{"formula": "Ba₂MgBi₂", "sg": "Cmc2₁, orthorhombic", "xc": "HSE06", "formation energy [eV/atom]": -1.0}
{"formula": "zinc-blende mercury(II) selenide", "sg": "F4̄3m, cubic", "case": "substitutional Sn impurity at the Hg site, substitution level 1/16", "xc": "r2SCAN", "lattice constant a [Å]": 6.215, "mean distance from the doped site to its 4 nearest neighbours [Å]": 2.820, "change in volume per atom [%]": 1.562}
{"formula": "Co₃Pd₂Ni₃", "sg": "R3m, rhombohedral", "case": "(112̄0)-oriented surface, 5.1 Å thin film", "xc": "EAM (force field)", "surface energy [J/m2]": 1.9}
{"formula": "CaMg₂P₂O₈", "sg": "P3̄, trigonal", "case": "(101̄1)-oriented surface, 3.8 Å thin film", "xc": "HSE06", "electron affinity [eV]": 2.1}
{"formula": "Hf₃Pd₄Ge₂Si₂", "sg": "C2/m, monoclinic", "case": "neutral antisite Si on the Pd sublattice, 33-site supercell, all Δμ = 0 relative to the elemental phases", "xc": "r2SCAN", "formation energy [eV]": 2.3}
{"formula": "PdNiIn₃", "sg": "P3̄m1, trigonal", "case": "(112̄0)-oriented surface, 4.4 Å thin film", "xc": "r2SCAN", "surface energy [J/m2]": 1.0}
{"formula": "molybdic oxide-II", "sg": "P2₁/m, monoclinic", "case": "substitutional Ag impurity at the Mo site, substitution level 1/8", "xc": "LDA", "remark": "doubtful: it includes the strain energy of another functional's geometry", "substitution energy [eV]": 13.1}
{"formula": "MgSc₂N", "sg": "P6₃/mmc, hexagonal", "case": "(112̄0)-oriented surface, 4.8 Å thin film", "xc": "GAM", "density of states within about 0.2 eV of the Fermi level [states/eV per atom]": 1.215}
{"formula": "Rb₂HgGeSe₄", "case": "(001)-oriented film, thickness ≈ 14 Å, indices referred to the ordered cell, Te substituted for the outermost Se", "xc": "PBEsol", "remark": "doubtful: the cells may differ in a second way, such as a distortion that only some of them made, so their differences needn't come from the stated change", "calculated band gap [eV]": 0.8}
{"formula": "W₂TiMoS₈", "sg": "Pmm2, orthorhombic", "case": "substitutional P impurity at the S site (next to 2 Mo and 1 W), substitution level 1/32", "xc": "r2SCAN+D3(BJ)", "substitution energy [eV]": 1.9}
{"formula": "HfPtAl", "sg": "P-62m", "xc": "PBEsol", "calculated band gap [eV]": 0.0}
{"formula": "Mo₇W₂Ir₃Pt₃Al₉", "sg": "P1, triclinic", "xc": "PBEsol", "volume [Å³/atom]": 15}